crystal & space group & system & functional & remark & result & measured \\
\hline
Mg$_{2}$As$_{2}$S$_{4}$BrCl & Cm & - & r2SCAN & - & average distance from the As site to its first coordination shell 2.521 Å & - \\
CuCdAlS3 & Cm & - & PBEsol & - & atomic volume 20.1 Å^3/atom & - \\
Ga5AlAs6 & P31m & - & PBEsol & - & atomic volume 22.7 Å^3/atom & - \\
NaSbS2 & R3m & - & HSE06 & - & cell parameter a 3.914 Å; lattice constant c 20.88 Å; density ρ 3.756 g/cc; ⟨d$_{NN}$⟩ 2.792 Å & NaSbS2 (β, NaCl type, high-temperature modification, Fm-3m): density 3.6 g/cm³ (X-ray density) \\
Al$_{3}$B$_{2}$As$_{5}$ & Imm2 & lattice parameters set to Al$_{3}$B$_{2}$P$_{5}$ values & mBJ & - & calculated lowest direct band-gap energy E$_{dir}$ 0.798 eV & - \\
Na2SnZrTe4 & P2/m & - & PBEsol & - & formation enthalpy -0.75 eV/atom & - \\
PbBi2TiO6 & R3 & on the lattice of PbBi2ZrO6 & HSE06 & - & calculated lowest direct band-gap energy E$_{dir}$ 3.579 eV & - \\
Bi3ScSe3Te3 & R3m & - & vdW-DF-cx & - & electron effective mass m* 0.23 mₑ & - \\
Sc$_{3}$Zn$_{2}$Ge & P$\bar{3}$m1 & - & HSE06 & - & elastic stiffness constant C$_{33}$ 175.4 GPa; elastic stiffness constant C$_{44}$ 37.21 GPa; Voigt-Reuss-Hill Poisson ratio ν$_{VRH}$ 0.265; aggregate compressional wave velocity V$_{P}$ 5.376 km s⁻¹; polycrystalline transverse sound velocity 3.042 km s⁻¹; elastic Debye temperature θ$_{D}$ 380.4 K & - \\
Te$_{2}$Se & P6$_{3}$mc & pressurized to 6 GPa & BEEF-vdW & - & atomic volume 27.6 Å^3/atom & - \\
niobium diarsenide & C2/m & - & r2SCAN & - & lowest zone-center optical phonon frequency (negative if imaginary) 134.1 cm⁻¹ & - \\
L12 TiPd$_{3}$ & - & +3% uniaxial deformation along [111], cell otherwise fixed & WC & doubtful: the average over energy may be far from the value at the Fermi level itself, and can even change the other way & D(E) averaged from about 0.2 eV below to about 0.2 eV above E$_{F}$ 0.647 states/eV per atom; average v$_{F}$ 1.930 10⁵ m/s & - \\
InGa$_{2}$AlSb$_{4}$ & Cm & - & DD-r²SCANH & - & calculated lowest direct band-gap energy E$_{dir}$ 0.885 eV & - \\
MnCo$_{2}$Al$_{4}$ & R$\bar{3}$m & - & LDA+SOC & not the ground state & magnetic moment per atom 0.42 μB per atom & - \\
Mg$_{6}$Hf$_{2}$ZrIn$_{3}$ & C2/m & pressurized to 6 GPa & r²SCAN+rVV10 & - & atomic volume 19.5 Å^3/atom & - \\
WRu3Ge4 & R3 & - & SevenNet-l3i5 (machine-learned potential) & - & elastic stiffness constant C$_{44}$ 42.11 GPa; Voigt-Reuss-Hill Poisson ratio ν$_{VRH}$ 0.329; aggregate compressional wave velocity V$_{P}$ 4.455 km s⁻¹; polycrystalline transverse sound velocity 2.249 km s⁻¹; elastic Debye temperature θ$_{D}$ 304.4 K & - \\